Within HSE06 ΔSCF on r2SCAN+rVV10 geometries, a Ga atom (bonded to 2 C, and to O of the surface) of intact adsorbed GaEt3 on bare a-InGaZnO₄ (adsorbed at a surface density of 0.86 × 10¹⁴ per cm²) (remark: not checked against measurements; one small patch, and a learned potential made the glass; partly dissociated, with a bond stretched by over 18%; at best metastable, as a reacted form is lower) is found to have a core-level Ga 2p3/2 binding-energy shift (relative to Ga bonded to 3 C in gaseous GaEt3) of 0.29 eV.